DFT results

a-InGaZnO (In:Ga:Zn = 2:1:1), Zn atom (bonded to 4 O; 2.56 Å from the defect) at interstitial H (charge +1; as a hydroxyl; nearest metals Zn at 2.6 Å, In at 2.6 Å, In at 2.6 Å, Zn at 3.0 Å and Ga at 3.0 Å) by LAK on r2SCAN geometries (remark: such values missed their lab check; a learned potential made the glass; the sign means little, as η is near 1) -> ⁶⁷Zn C_Q 30.8 MHz
amorphous In-Ga-Zn oxide (In:Ga:Zn = 1:1:4), Zn atom (bonded to 4 O; 3.29 Å from the defect) at interstitial H (charge +1; as a hydroxyl; nearest metals Zn at 2.3 Å, Ga at 2.4 Å, Ga at 2.7 Å, Zn at 2.8 Å and Zn at 3.2 Å) by HSE06 on r2SCAN geometries (remark: such values missed their lab check; a learned potential made the glass; includes a lasting rearrangement of the glass) -> ⁶⁷Zn C_Q 39.8 MHz
a-InGaZnO$_4$ (cooling rate 270 K/ps), Zn atom (bonded to 4 O at 1.94 to 2.00 Å), pristine structure from quench run 4 by HSE06 on r2SCAN geometries (remark: such values missed their lab check; a learned potential made the glass) -> ⁶⁷Zn C_Q -12.6 MHz
amorphous indium-zinc oxide (1:5 In:Zn), Zn atom (bonded to 4 O at 1.92 to 2.15 Å), pristine structure from quench run 1 by r2SCAN with semicore states (remark: such values missed their lab check; a learned potential made the glass) -> ⁶⁷Zn C_Q 20.2 MHz
amorphous In-Ga-Zn oxide (In:Ga:Zn = 5:1:3), Zn atom (bonded to 4 O; 3.51 Å from the defect) at an O vacancy holding one H (charge -1; as H on metal; the missing O was bonded to 2 In, 1 Ga and 1 Zn; nearest metals In at 1.8 Å, In at 1.9 Å, In at 2.7 Å, In at 3.3 Å and Ga at 3.6 Å) by DFT (r2SCAN) (remark: such values missed their lab check; a learned potential made the glass; it may ionize in a larger cell; metals trap two of the electrons, and in HSE06 such forms are almost never as stable as charge +1) -> ⁶⁷Zn C_Q 11.7 MHz, quadrupole asymmetry parameter η 0.88
a-InGaZnO (In:Ga:Zn = 3:1:2), Zn atom (bonded to 4 O at 1.94 to 2.01 Å), pristine structure from quench run 2 by HSE06 on r2SCAN geometries (remark: such values missed their lab check; a learned potential made the glass) -> ⁶⁷Zn C_Q 14.1 MHz
amorphous gallium-zinc oxide (5:1 Ga:Zn), Zn atom (bonded to 4 O; to 5 O without the defect; 2.36 Å from the defect) at an O vacancy (charge +2; the missing O was bonded to 3 Ga and 1 Zn; nearest metals Ga at 1.9 Å, Zn at 2.4 Å, Ga at 2.4 Å, Ga at 2.5 Å and Ga at 3.2 Å) by DFT (r2SCAN) (remark: such values missed their lab check; a learned potential made the glass) -> ⁶⁷Zn C_Q -27.0 MHz, quadrupole asymmetry parameter η 0.10
a-InGaZnO (In:Ga:Zn = 4:2:3), Zn atom (bonded to 4 O; to 5 O without the defect; 3.38 Å from the defect) at interstitial H (charge -1; as H on metal; nearest metals In at 1.8 Å, In at 2.0 Å, Ga at 2.8 Å, Zn at 3.3 Å and Zn at 3.4 Å) by DFT (r2SCAN) (remark: such values missed their lab check; a learned potential made the glass; usually not the lowest form at this charge; includes a lasting rearrangement of the glass) -> ⁶⁷Zn C_Q -26.5 MHz, quadrupole asymmetry parameter η 0.34
a-InGaZnO (In:Ga:Zn = 1:1:2), Zn atom (bonded to 4 O; 3.64 Å from the defect) at an O vacancy holding two H (charge 0; as two H on metals; the missing O was bonded to 1 In, 1 Ga and 2 Zn; nearest metals In at 1.9 Å, Zn at 2.4 Å, Zn at 2.4 Å, Ga at 2.7 Å and Zn at 3.4 Å) by HSE06 on r2SCAN geometries (remark: such values missed their lab check; a learned potential made the glass; includes a lasting rearrangement of the glass) -> ⁶⁷Zn C_Q 27.7 MHz
amorphous In-Zn oxide (In:Zn = 1:3), Zn atom (bonded to 3 O; to 4 O without the defect; 1.68 Å from the defect) at an O vacancy (charge 0; the missing O was bonded to 1 In and 3 Zn; nearest metals Zn at 1.7 Å, In at 1.9 Å, Zn at 1.9 Å, Zn at 2.2 Å and Zn at 3.0 Å) by DFT (r2SCAN) (remark: such values missed their lab check; a learned potential made the glass; it may ionize in a larger cell) -> ⁶⁷Zn C_Q 16.8 MHz, quadrupole asymmetry parameter η 0.74
a-InGaZnO (In:Ga:Zn = 1:2:1), Zn atom (bonded to 5 O at 1.96 to 2.19 Å), pristine structure from quench run 2 by r2SCAN with semicore states (remark: such values missed their lab check; a learned potential made the glass) -> ⁶⁷Zn C_Q -23.7 MHz
a-InGaZnO (In:Ga:Zn = 5:1:6), Zn atom (bonded to 4 O; to 5 O without the defect; 2.59 Å from the defect) at an O vacancy holding one H (charge +1; as H on metal; the missing O was bonded to 2 In and 2 Zn; nearest metals Zn at 2.2 Å, In at 2.2 Å, Zn at 2.6 Å, Zn at 2.6 Å and In at 2.7 Å) by DFT (r2SCAN) (remark: such values missed their lab check; a learned potential made the glass) -> ⁶⁷Zn C_Q 34.1 MHz, quadrupole asymmetry parameter η 0.43
a-InGaZnO (In:Ga:Zn = 1:3:6), Zn atom (bonded to 5 O at 1.91 to 2.34 Å), pristine structure from quench run 4 by LAK on r2SCAN geometries (remark: such values missed their lab check; a learned potential made the glass) -> ⁶⁷Zn C_Q -28.1 MHz
amorphous gallium-zinc oxide (1:5 Ga:Zn), Zn atom (bonded to 3 O and 1 H; to 4 O without the defect; 1.79 Å from the defect) at an O vacancy holding two H (charge +2; as one H on metal and a hydroxyl; the missing O was bonded to 2 Ga and 1 Zn; nearest metals Ga at 1.4 Å, Zn at 1.9 Å, Ga at 2.3 Å, Zn at 3.6 Å and Zn at 3.6 Å) by LAK on r2SCAN geometries (remark: such values missed their lab check; a learned potential made the glass; includes a lasting rearrangement of the glass) -> ⁶⁷Zn C_Q -27.2 MHz
amorphous In-Ga-Zn oxide (In:Ga:Zn = 1:3:2), Zn atom (bonded to 4 O; 3.66 Å from the defect) at an O vacancy (charge 0; the missing O was bonded to 2 In, 1 Ga and 1 Zn; nearest metals In at 1.8 Å, In at 1.9 Å, Ga at 2.2 Å, Zn at 2.5 Å and Ga at 3.6 Å) by DFT (r2SCAN) (remark: such values missed their lab check; a learned potential made the glass) -> ⁶⁷Zn C_Q 22.5 MHz, quadrupole asymmetry parameter η 0.71
amorphous indium-zinc oxide (1:2 In:Zn), Zn atom (bonded to 4 O at 1.89 to 2.01 Å), pristine structure from quench run 2 by LAK on r2SCAN geometries (remark: such values missed their lab check; a learned potential made the glass) -> ⁶⁷Zn C_Q 20.5 MHz
amorphous In-Ga-Zn oxide (In:Ga:Zn = 2:1:2), Zn atom (bonded to 4 O; 3.73 Å from the defect) at an O vacancy holding one H (charge +1; as H on metal; the missing O was bonded to 3 In and 1 Ga; nearest metals Ga at 1.8 Å, In at 2.4 Å, In at 2.5 Å, In at 2.5 Å and Ga at 3.6 Å) by LAK on r2SCAN geometries (remark: such values missed their lab check; a learned potential made the glass) -> ⁶⁷Zn C_Q 18.8 MHz